Simulation summary

half-Heusler MgLiSb / r2SCAN / largest effective mass of either carrier type along any direction: 0.41 mₑ